Q: What does GGA-PBEsol give for the (11-20) rhombohedral Si2CGe surface in R3m (thickness t = 6.7 Å)?
A: The vacuum work function is 4.54 eV.

Task: estimate the GGA-PBE result for the (001) monoclinic Cu3Ni2 surface in C2/m (thickness t = 4.0 Å) (remark: doubtful).
Answer: density of electronic states g(E) within roughly 0.2 eV on either side of the Fermi level 1.538 states/eV per atom

Q: What does PET-OMat-S (machine-learned potential) give for a neutral vacant silicon site (next to 4 Co, 3 Ni and 6 Si) in monoclinic NiCoSi2 in P21 (32-atom cell, μ_i = μ_i(pure element))?
A: The E_form is 0.40 eV.

Q: What does r²SCAN give for monoclinic GaIn2AlPAs3 in Pm (remark: doubtful: it includes the strain energy of another functional's geometry)?
A: The ΔE_f is -0.46 eV/atom.

Task: estimate the GGA-PBEsol result for the (010) orthorhombic AlBN2 surface in Pmc21 (thickness t = 20.1 Å).
Answer: average nearest-neighbor distance ⟨d_NN⟩ 1.657 Å, slab thickness between the outermost nuclei 18.22 Å and closest atom–atom distance 1.554 Å

Q: What does AM05 give for the (110) tetragonal Ni3Co2Fe surface in P4mm (thickness t = 3.5 Å)?
A: The net spin moment is 1.44 μ_B/atom.

Task: estimate the WC result for the (110) cubic PdTiSi surface in F-43m (thickness t = 10.3 Å).
Answer: calculated smallest direct gap 0.199 eV

Task: estimate the GGA-PBEsol result for arsenic-site tellurium in tetragonal ordered InP0.2As0.8 in I-4 (with 25% tellurium).
Answer: unit-cell parameter a 9.806 Å, c lattice constant 6.209 Å, average distance from the dopant site to its 4 nearest neighbors 2.909 Å and lattice volume change on a per-atom basis 8.125 %

In the lab, InN (F-43m) shows a band gap of 0.61 eV (zincblende, direct).
Task: estimate the HSEsol result for cubic InN in F-43m.
Answer: calculated smallest direct gap 0.311 eV

Task: estimate the GGA-PBE result for silicon-site tin in B27 TiSi (1/16 substitution).
Answer: density of electronic states g(E) within roughly 0.4 eV on either side of the Fermi level 0.414 states/eV per atom

Q: What does r²SCAN give for orthorhombic Al2In4B2Sb7As in Amm2?
A: The ΔE_mix vs. Pmm2 In2AlBSb4 and Pmm2 In2AlBAs4 is -6.861 meV/atom.

Q: What does r²SCAN give for In substituting for Cd (site 2 of 2) in Mg2Cd2SeTe3 in Cm (25% In)?
A: The unit-cell parameter a is 16.71 Å, the lattice constant b is 4.522 Å, the c lattice constant is 7.934 Å, the average distance from the dopant site to its 4 nearest neighbors is 2.916 Å and the lattice volume change on a per-atom basis is 2.020 %.

Q: What does EAM (force field) give for the (110) cubic FeCo surface in Pm-3m (thickness t = 11.9 Å)?
A: The γ_surf is 1.75 J/m^2.

Q: What does HSE06 give for 2H-AlCuO2?
A: The calculated largest gap near E_F is 3.340 eV and the calculated gap between the highest occupied and lowest unoccupied levels is 3.340 eV.

Task: estimate the GGA-PBEsol result for the (111) cubic Mg3Pd surface in Pm-3m (thickness t = 4.8 Å).
Answer: γ_surf 0.92 J/m^2

Task: estimate the PBE+D3 result for a sheet of BaSnF4 in P4/nmm (2 layers).
Answer: electron affinity (EA) 1.86 eV

Task: estimate the PBE+D3(BJ) result for a free-standing 2D crystal of monoclinic ordered W0.5Mo0.5Te2 in C2/m (1L nanosheet).
Answer: average nearest-neighbor distance ⟨d_NN⟩ 2.722 Å, thickness between the outermost atoms 3.644 Å, unit-cell parameter a 3.506 Å and lattice constant b 6.074 Å

Q: What does r2SCAN+D3(BJ) give for Cl substituting for S (site 2 of 3) in 6H-ZnS in P63mc (1 in 18) (remark: doubtful)?
A: The substitution energy E_sub is 2.21 eV.

Task: estimate the LDA+U result for orthorhombic ordered Zr0.25Ti0.75O2 in C222.
Answer: ΔE_mix vs. I41/amd TiO2 and I41/amd ZrO2 16.66 meV/atom

Q: What does GGA-PBEsol give for a neutral manganese antisite on the barium site in hexagonal MnBaO3 in P63mc (30 atoms/cell)?
A: The average outward movement of the atoms coordinating the defect site is 0.001 Å and the largest displacement of a host atom is 0.186 Å.

Q: What does GGA-PBEsol give for the (11-20) surface of Hf2CH in R-3m (6.5 Å film)?
A: The density of electronic states g(E) within roughly 0.2 eV on either side of the Fermi level is 0.665 states/eV per atom.

Task: estimate the GGA-PBE result for orthorhombic Hg3Cd2SeTe4 in Imm2.
Answer: Hill-averaged shear modulus G_H 12.75 GPa, modulus of elasticity (Hill average) 34.16 GPa, ν (Hill average) 0.339, polycrystalline longitudinal sound velocity 2.827 km/s, polycrystalline shear wave velocity 1.394 km/s and Debye temperature derived from elastic moduli 141.3 K

Task: estimate the GGA-PBEsol result for neutral interstitial tantalum in tetragonal TaTiBa2O6 in P4/mmm (30 atoms/cell).
Answer: largest displacement of a host atom 0.416 Å

Task: estimate the GGA-PBEsol result for a neutral Cu vacancy in PtCu3 in Pm-3m (32-atom cell).
Answer: average outward movement of the atoms coordinating the defect site -0.024 Å and largest displacement of a host atom 0.036 Å

Task: estimate the GGA-PBE result for a neutral platinum antisite on the silicon site (4-fold site) in hexagonal Pt2Si3 in P63/mmc (supercell of 30 atoms, under silicon-rich conditions).
Answer: E_form 1.57 eV

Task: estimate the GGA-PBE result for monoclinic Si2GeO6 in C2.
Answer: largest normal-mode wavenumber at the simulation cell's Brillouin-zone center 1084 cm-1 and ΔE_mix vs. P3221 SiO2 and P3221 GeO2 11.41 meV/atom

Q: What does PET-MAD-S 1.6 (machine-learned potential) give for monoclinic Al12As9SbP2 in Pm?
A: The atomic volume is 23.0 Å^3/atom.

Task: estimate the GGA-PBEsol result for the (11-20) trigonal MnSiSb2 surface in P3m1 (thickness t = 8.1 Å).
Answer: average nearest-neighbor distance ⟨d_NN⟩ 2.539 Å, slab thickness between the outermost nuclei 6.231 Å and closest atom–atom distance 2.403 Å

Task: estimate the GGA-PBE result for Ga2Al3As4Sb in R3m.
Answer: B_0 60 GPa

Q: What does r²SCAN give for zinc-site indium (site 2 of 2) in rhombohedral Zn2MgO3 in R3 (1/8 substitution)?
A: The substitution energy E_sub is 1.35 eV.

Q: What does revPBE+D3(BJ) give for a neutral bismuth antisite on the lithium site (site 4 of 4) in rhombohedral BiInAg2Li4 in R3m (32 atoms/cell)?
A: The density of electronic states g(E) within roughly 0.4 eV on either side of the Fermi level is 0.238 states/eV per atom.

Task: estimate the GGA-PBE result for orthorhombic PbSn2In3Na2 in Pmmm.
Answer: atomic volume 27.2 Å^3/atom